Simulation summary

## CoNiSi2(1 1 0) (space group #123), thickness t = 9.8 Å
DFT-PBE results
density of states within about 0.2 eV of the Fermi level: 0.575 states/eV per atom

## covellite copper(II) sulfide(0001) (space group #194), thickness t = 5.4 Å
DFT-PBEsol results
density of states within about 0.2 eV of the Fermi level: 0.539 states/eV per atom

## PdNiSi2(1 0 0) (space group #31), thickness t = 10.2 Å
DFT-PBEsol results
density of states within about 0.2 eV of the Fermi level: 0.366 states/eV per atom

## CsK (space group P4/mmm), (110) surface, 12.2 Å film
PBEsol+D3(BJ) results
remark: doubtful
density of states within about 0.2 eV of the Fermi level: 0.912 states/eV per atom

## MoPt2-type VNi2(0 0 1), thickness t = 3.8 Å
DFT-PBE results
density of states within about 0.2 eV of the Fermi level: 1.991 states/eV per atom

## K2Sn2CTe (space group P3m1), (11-20) surface, 3.8 Å film
DFT-PBEsol results
density of states within about 0.2 eV of the Fermi level: 0.655 states/eV per atom

## MoGeSi(1 0 0) (space group #107), thickness t = 8.1 Å
DFT-PBE results
density of states within about 0.2 eV of the Fermi level: 0.631 states/eV per atom

## NiCu3 (space group #47)
DFT (r2SCAN) results
remark: doubtful
density of states within about 0.2 eV of the Fermi level: 0.497 states/eV per atom

## L10 PdPt (space group P4/mmm), (101) surface, 9.0 Å film
r2SCAN+D3(BJ)-ATM results
remark: doubtful
density of states within about 0.2 eV of the Fermi level: 1.793 states/eV per atom

## L11 PtCu
DFT-PBE results
density of states within about 0.2 eV of the Fermi level: 0.440 states/eV per atom
mean Fermi velocity: 7.286 10⁵ m/s

## PtAu (space group #123)
PW91 results
density of states within about 0.2 eV of the Fermi level: 1.029 states/eV per atom

## AuCuSn2 (space group #164)
DFT-PBE results
density of states within about 0.2 eV of the Fermi level: 0.346 states/eV per atom
mean Fermi velocity: 10.89 10⁵ m/s
shear modulus (Hill average): 26.57 GPa
Young's modulus (Hill average): 71.37 GPa
elastic constant C11: 100.9 GPa
elastic constant C12: 67.37 GPa